Simulation summary

Formula, Symmetry, Theory, States at the Fermi level [per eV per atom]
Zr6Sb2N, C2/m, DFT-r2SCAN, 0.53
ZrFe4Rh, F-43m, DFT-r2SCAN, 0.74
Ba3Rh4In4, I-43m, DFT-r2SCAN, 0.80
CeScGe, I4/mmm, DFT-r2SCAN, 0.79
LaNb8O14, Pbam, DFT-r2SCAN, 0.16
Mg2Zn2In, P4/mbm, DFT-r2SCAN, 0.32
CaCo2B2, I4/mmm, DFT-r2SCAN, 0.16
Pt4CuZn8, Pmm2, DFT-r2SCAN, 0.23
CaCu2Ga5, Immm, DFT-r2SCAN, 0.25
Zn3Cr3O8, R-3m, r2SCAN+U, 0.28
ScRhCuZn, I-4m2, DFT-r2SCAN, 0.40
Eu2GaO3F, P4/nmm, DFT-r2SCAN, 0.22
ZrVSi, I4/mmm, DFT-r2SCAN, 0.42
MnNi7As2Te2, I4/mmm, DFT-r2SCAN, 0.47
Ta2WBe2, P4/mbm, DFT-r2SCAN, 0.40
Sc8RuAg2, C2/m, DFT-r2SCAN, 0.36
CaHfAs2, R-3m, DFT-r2SCAN, 0.11
Ba4PdSI2, P2/m, r2SCAN+rVV10, 0.51
NbPd9Au2, P4/mmm, DFT-r2SCAN, 0.77
RuAl14, P42/mnm, DFT-r2SCAN, 0.40
LaNiAuGe2, P4/nmm, DFT-r2SCAN, 0.36
CaIr4B4, P42/nmc, DFT-r2SCAN, 0.37
ScTiAs, P4/nmm, DFT-r2SCAN, 0.77
Sr2RhN2, I4/mmm, DFT-r2SCAN, 0.61